| Formula | Symmetry | Method | Result |
|---|---|---|---|
| Ca2Ir2Ge2C | C2/m | DFT (r2SCAN) | NN Ir–C separation 1.85 Å; NN Ir–Ge separation 2.49 Å; NN Ca–C separation 2.70 Å |
| AuCa2Pt2 | Immm | DFT (r2SCAN) | shortest Pt–Pt distance 2.61 Å; NN Pt–Au separation 2.72 Å; NN Ca–Pt separation 2.94 Å |